Calculations on a single Zn adatom at a close-packed step of Ta(110) with r2SCAN+rVV10 (remark: this method missed its lab check on barriers; the slab's magnetism may be an artefact) yield an Ea for hopping along the step foot of 0.272 eV.
With DFT (PBEsol), we obtain for polar orthorhombic (Pca21) ZrO2 with Sc on 6.25% of the cation sites and Mo on 3.12% of the cation sites (stress-free, one quasi-random Zr29Sc2MoO64 cell, uniform polarization reversal with oxygen crossing the cation planes, through Pbcm) (remark: not checked against measurements) an energy barrier for polarization reversal of 131.9 meV per formula unit, an E_reversed − E_initial (dopants fixed in place) of 2.0 meV per formula unit and a c-axis spontaneous polarization, half the polarization change on switching of 67.4 μC/cm².
With HSE06 on r2SCAN geometries, we obtain for a Ga atom (bonded to 4 O at 1.85 to 1.91 Å) in a-Ga2O3 (defect-free, quenched sample 8) (remark: such values missed their lab check; a learned potential made the glass) a C_Q(⁷¹Ga) of 20.8 MHz.
With ωB97M-V//r2SCAN+rVV10, we obtain for the reaction Cu* + PEt3(g) → Cu(PEt3)* at a top Cu atom (originally bonded to 3 Cl) on (110) CuCl surface (1.60 nm² cell) (remark: not checked against measurements; the whole slab distorted, so it may not be the real surface) an energy change on ligand uptake of -1.62 eV.
With binary-encounter-Bethe (BEB) theory on Hartree-Fock orbitals with an ωB97M-V threshold, we obtain for gaseous NbCl4(OtBu) (name: (tert-butoxo)tetrachloroniobium) (remark: not checked against measurements) a total electron ionization (EI) cross-section maximum of 26.5 Å² and a peak position of the electron-impact ionization cross section of 76 eV.
With DFT-LDA, we obtain for Hf0.5Zr0.5O2 in the tetragonal P42/nmc phase with 9.38% scandium and 9.38% phosphorus substitution on the cation sublattice (stress-free, one quasi-random Hf13Zr13Sc3P3O64 cell) (remark: the same calculation in r2SCAN+rVV10 missed its lab check; the tetragonal cell is distorted, and is tetragonal only on average) a ΔE vs. Pca2_1 of -134.3 meV per formula unit.
Calculations on layered hexagonal (held flat) AlN with Ca on 16.7% of the cation sites and Si on 16.7% of the cation sites (clamped to the wurtzite phase's (0001) plane at -1% biaxial strain, one quasi-random Al32Ca8Si8N48 cell) with DFT (r2SCAN) (remark: not checked against measurements) yield a lattice constant a of 3.154 Å and a cell parameter c of 5.140 Å.
Calculations on the reaction SnH2* → SnH* + H* (decomposition of an adsorbed fragment; the group's H moves to a surface Ge atom that is bonded to its site) bridging neighbouring atoms of two dimers in one row (Ge and Ge) on otherwise clean Si(001)-2×1 with a top layer of Ge (2.36 nm² cell) with transition-state theory on RPBE//r2SCAN+rVV10 (remark: r2SCAN+rVV10 missed its lab check on barriers; the reference surface relaxed to a lower form) yield a decimal log of the per-second rate constant for surmounting the reaction barrier at 400 °C of 9.0, a decimal log of the per-second rate constant for surmounting the reaction barrier at 600 °C of 9.8, a decimal log of the per-second rate constant for surmounting the reaction barrier at 800 °C of 10.4 and a decimal log of the per-second rate constant for surmounting the reaction barrier at 1000 °C of 10.7.
Calculations on an additional nickel atom in the amorphous Ta3N5 matrix (charge 0, mean over cells' lowest sites) with HSE06 on r2SCAN geometries (remark: not checked against measurements; a learned potential made the glass; charge or spin leaves the guest in some cells; an electronic state is unsure) yield a solution energy referenced to the isolated Ni atom of -3.53 eV.
Calculations on F on O's site next to Mg on Al's site in theta-Al2O3 [C2/m] (charge +1, spin 1/2, on the O site with 3 Al at a mean 1.83 Å and the Al site with 6 O at a mean 1.93 Å, about C1 symmetry, nucleus: F with 2 Al at 1.78 to 2.09 Å and 1 Mg at 2.13 Å, part of the defect, 3.11 Å from the atom with the most spin) with DD-PBE0 on HSE06 geometries (remark: HSE06, which gave the structure, may spread the hole too far) yield an isotropic part of the fluorine-19 hyperfine coupling of -2.81 MHz, an anisotropic hf coupling A_aniso of ¹⁹F (A∥ = A_iso + 2A_aniso) of 1.60 MHz and a site spin magnetisation (Voronoi-cell integration) of -0.001 electrons.
Calculations on the band of the symmetric Si-N stretch of NH bonded to two Si (mixed with the rock of CH3 bonded to Si; symmetric Si-C stretch of CH3 bonded to Si; one mode per cell) at the reacting site after the step N-H* + SiMe3Cl → N-SiMe2Cl* + CH4 on (0001)-oriented β-Si3N4 with 6.0 NH2 and 6.0 NH surface species per nm² (1.5 nm² cell) with rev-vdW-DF2 (remark: not checked against measurements; the product may have lower forms; less sure, as it couples to atoms that were held) yield an integrated IR absorption intensity per cell, polarised along the surface normal of 5.7 km/mol.
Calculations on Ti(CH3)Cl3 adsorbed on Al-terminated Al3Ti(110) with detailed balance with unit sticking on RPBE//rev-vdW-DF2 (remark: the same calculation in rev-vdW-DF2 missed its lab check on binding energies) yield a log₁₀ of the desorption rate coefficient in s⁻¹ at 200 °C of 9.7, a log₁₀ of the desorption rate coefficient in s⁻¹ at 300 °C of 11.2 and a log₁₀ of the desorption rate coefficient in s⁻¹ at 400 °C of 12.3.
With r2SCAN+rVV10, we obtain for polar orthorhombic (Pca21) Hf0.5Zr0.5O2 with Sc on 3.12% of the cation sites and F on 1.56% of the anion sites (stress-free, one quasi-random Zr16Hf15ScO63F cell, uniform polarization reversal with the polar and spacer layers swapping roles) (remark: this method missed its lab check; another path to the same state is lower; real films switch at far lower fields) a theoretical intrinsic coercivity from the steepest slope of the polarization-reversal path, forward of 17.5 MV/cm and an intrinsic Ec from the steepest slope of the path (backward) of 15.5 MV/cm.
Calculations on a Co-for-La substitution (Co_La) in hexagonal lanthanum oxide [P-3m1] (charge -1, spin 3/2, about C3v symmetry, nucleus: Co with 4 O at 2.00 to 2.08 Å, part of the defect and with the most spin) with hybrid DFT (HSE06) (remark: transition-metal guests' couplings missed their lab check; the orbital term is left out, and may be large) yield a ⁵⁹Co HFC principal value Aii of least magnitude of -73.0 MHz, a ⁵⁹Co principal hyperfine coupling constant (second largest in magnitude) of -73.0 MHz, a largest-magnitude principal value of the ⁵⁹Co hyperfine tensor of -206 MHz and a cobalt-59 Fermi contact coupling due to core polarisation of -228 MHz.
Calculations on a Ga atom (bonded to 4 O at 1.82 to 1.90 Å) in amorphous InGaO_x (In/Ga = 1/1) (defect-free, quenched sample 7) with HSE06 on r2SCAN geometries (remark: such values missed their lab check; a learned potential made the glass) yield a C_Q(⁷¹Ga) of -14.9 MHz.
With r2SCAN-D4/SMD//B3LYP-D4, we obtain for acid hydrolysis of the In–N bond in the InN cluster model In(OH)2(H2O)-NH2 by aqueous H3O⁺ (3 further explicit waters, etchant at 1 mol/L, hydrolysis) (remark: this method missed its lab check; the change with temperature is unreliable; the metal has fewer neighbors than in many solids, so may react far more easily than its film; the metal may hold too few waters; ωB97M-V's barriers on metals are below measured ones) a common logarithm of the transition-state theory (TST) rate per bond per second in 1 molar etchant at 80 °C of 4.3 and a common logarithm of the transition-state theory (TST) rate per bond per second in 1 molar etchant at 160 °C of 5.9.
Calculations on O_i defect in amorphous In-Ga-Zn oxide, cation ratio In:Ga:Zn = 1:1:2 (at a site where it rests at charge 0 as a peroxide ion, with O bonded to Zn at 1.97 Å, In at 2.17 Å, and O bonded to Zn at 2.06 Å, Zn at 2.06 Å, Zn at 2.41 Å) with DFT (r2SCAN) (remark: a learned potential made the glass; not checked against measurements, and a related check on crystals missed; one site in one model) yield a (0/−2) defect level above the top of the valence band of 0.81 eV.
Calculations on a short-circuited Pt(111)/Hf0.5Zr0.5O2(111)/Pt(111) capacitor with the film in the ferroelectric Pca2_1 phase (6 cation planes thick, ordered alloy, fcc Pt strained to fit the film, abrupt single-domain model, polarization counted from cubic fluorite, with La in place of all the outermost cations and 1/2 O removed for each outermost cation at its top interface, polarized away from the top interface, at the interface that the polarization points toward) with r2SCAN+rVV10 (remark: not checked against measurements) yield an areal density of contacts between oxygen in the film and platinum in the electrode of 6.6 per nm², a shortest contact distance between film O and electrode Pt atoms of 2.05 Å, a ⟨d⟩ of O(film)–Pt(electrode) contacts of 2.12 Å, an areal density of contacts between hafnium in the film and platinum in the electrode of 13.3 per nm², a shortest contact distance between film Hf and electrode Pt atoms of 2.87 Å and a ⟨d⟩ of Hf(film)–Pt(electrode) contacts of 3.29 Å.
With harmonic transition-state theory on optB88-vdW//rev-vdW-DF2, we obtain for the surface reaction IrCl(CO)3_ads → IrCl(CO)2_ads + CO_ads on Ir(111) with a Si precoverage of 7.8 × 10¹⁴ atoms/cm² (1.03 nm² cell) (remark: the same calculation in rev-vdW-DF2 missed its lab check on clean surfaces' barriers; a bond is so stretched that an adsorbate may be little more than its pieces; it may split as it lands; the barrier may be far too high, as the path may not begin at the reactant's lowest pose; only an estimate, as no saddle converged; may be too fast, as any rise to the separated fragments isn't counted) a log10 of the forward rate constant in s⁻¹ at 200 °C of 6.2, a log10 of the forward rate constant in s⁻¹ at 300 °C of 7.4 and a log10 of the forward rate constant in s⁻¹ at 400 °C of 8.3.
Calculations on an As-site vacancy complexed with a B-for-Ga substitution (V_As–B_Ga) in gallium arsenide (GaAs) (net spin 0 μB at charge +3 and 1 μB at charge +2) with HISS + one-dimensional multiphonon theory with HSE06 coupling (remark: one charge is never the lowest (negative U); such values missed their lab check badly, and real capture can be far faster) yield a direct NMP hole capture cross section, 300 K, charge state +2 of 5.3e-18 cm².
With ωB97M-V//ωB97X-D3(BJ), we obtain for the gas-phase reaction MoCl4 + H2O2 → Mo(OOH)Cl3 + HCl a transmission coefficient κ (Eckart tunneling, highest TS, 100 °C) of 1.5, a transmission coefficient κ (Eckart tunneling, highest TS, 200 °C) of 1.3, a transmission coefficient κ (Eckart tunneling, highest TS, 300 °C) of 1.2 and a transmission coefficient κ (Eckart tunneling, highest TS, 400 °C) of 1.2.
With ωB97X-D3(BJ), we obtain for the gas-phase oxidative addition Rh(EtCp) + SiHCl3 → RhH(SiCl3)(EtCp) (remark: an atom bridges the metal and another atom in the product) a reaction entropy ΔSr (298 K, 1 bar) of -194.6 J/(mol K) and a ΔZPVE from reactants to products of 4.9 kJ mol⁻¹.
Calculations on one Bi atom on an unsupported 1H-MoS2 monolayer in which a single Mo is replaced with Re with rev-vdW-DF2 on r2SCAN+rVV10 geometries (remark: not checked against measurements; assumes that the spin changes freely) yield a penetration barrier through the sheet from the most stable site of 6.73 eV.
With DFT (PBEsol), we obtain for Mg_4/InP(110) (clean surface) (lowest form found, unreacted with the surface) (remark: the same calculation in r2SCAN+rVV10 missed its lab check; the intact adatom is only metastable; a much lower form may have been missed; rests on an intact structure that is metastable against reacting with the surface; the flat form isn't level) a per-atom dissociation energy of the supported cluster into isolated adatoms of -0.19 eV.